Calculated properties

Within r2SCAN, N_O in Na₂TlVO₄ (I4̄2m) is found to have a room-temperature width of the acceptor's emission band of 0.60 eV.
Pd on Ag's site in AgCdBeBS4 (I-4) was studied in the study of a defect (r²SCAN+rVV10, along one configuration coordinate), where its room-temperature width of the acceptor's emission band equals 0.37 eV and its defect's Huang-Rhys factor equals 14.7.
Within the study of a defect (r²SCAN+rVV10, along one configuration coordinate), As on Se's site in Mg3CdSe4 (I-42m) is found to have a room-temperature width of the acceptor's emission band of 0.38 eV and a defect's Huang-Rhys factor of 15.1.
P_S in Si₂H₂S₃ (Pnma) was studied in the study of a defect (r²SCAN+rVV10, along one configuration coordinate), where its room-temperature width of the acceptor's emission band equals 0.48 eV and its defect's Huang-Rhys factor equals 11.8.
Sb on Te's site in MgBeTe2 (Pna21) was studied in the study of a defect (r²SCAN+rVV10, along one configuration coordinate), where its room-temperature width of the acceptor's emission band equals 0.29 eV and its defect's Huang-Rhys factor equals 7.3.
Te_I in KSr₄P₂I₃ (R3̄m) was studied in r2SCAN, where its room-temperature width of the acceptor's emission band equals 0.31 eV and its defect's Huang-Rhys factor equals 16.0.
Within the study of a defect (r²SCAN, along one configuration coordinate), P_S in zinc blende ZnS (F4̄3m) is found to have a room-temperature width of the acceptor's emission band of 0.34 eV and a defect's Huang-Rhys factor of 11.2.
Within the study of a defect (r²SCAN+rVV10, along one configuration coordinate), B_C in T2-MgAl₂C₂ is found to have a room-temperature width of the acceptor's emission band of 0.40 eV and a defect's Huang-Rhys factor of 5.8.
Within the study of a defect (r²SCAN, along one configuration coordinate), Ca_Y in Na₂Y₁₄RhO₁₄I₁₄Br₅ (P1̄) is found to have a room-temperature width of the acceptor's emission band of 0.30 eV and a defect's Huang-Rhys factor of 12.6.
Within the study of a defect (r²SCAN, along one configuration coordinate), As_Se in SrCuBeGaSe₄ (P3₁) is found to have a room-temperature width of the acceptor's emission band of 0.27 eV and a defect's Huang-Rhys factor of 7.3.
B on C's site in C4H (P-3m1) was studied in the study of a defect (r²SCAN+rVV10, along one configuration coordinate), where its room-temperature width of the acceptor's emission band equals 0.36 eV and its defect's Huang-Rhys factor equals 0.90.
Within r²SCAN+rVV10, P_S in LiCuGaAlS₄ (P222₁) is found to have a room-temperature width of the acceptor's emission band of 0.24 eV.
Within the study of a defect (r²SCAN+rVV10, along one configuration coordinate), P on S's site in HgZn2SiS5 (P1) is found to have a room-temperature width of the acceptor's emission band of 0.35 eV and a defect's Huang-Rhys factor of 14.8.
Ca_La in La₂SiO₄Te (Pbcm) was studied in r2SCAN, where its room-temperature width of the acceptor's emission band equals 0.48 eV.
Pd_Ag in Ag₃AlSb₂S₆ (R3̄) was studied in the study of a defect (r²SCAN+rVV10, along one configuration coordinate), where its room-temperature width of the acceptor's emission band equals 0.21 eV.
As_Se in MgIn₂Se₄ (I4̄) was studied in the study of a defect (r²SCAN+rVV10, along one configuration coordinate), where its room-temperature width of the acceptor's emission band equals 0.36 eV and its defect's Huang-Rhys factor equals 24.3.